clean Ru(0001) surface, surface Ru atom (bonded to 9 Ru, and to Zn of the adsorbate; level with the adsorbate-free surface's top heavy atom; one of 3 alike) beside the adsorbed product of the step ZnEt2 → ZnEt* + Et*, at a coverage of 0.99/nm²
functional: r2SCAN ΔSCF on r2SCAN+rVV10 geometries
remark: its lab check passed, but had no case like this; the product may have lower forms
Ru 3d5/2 core-level binding energy (CLBE, Fermi-level reference, aligned to one measured peak): 279.62 eV
Ru 3d5/2 core-level shift with respect to the substrate line: -0.38 eV
Ru 3d5/2 CLS in the initial-state approximation, relative to the substrate peak: -0.32 eV
ΔBE_final(Ru 3d5/2) vs. substrate peak: -0.06 eV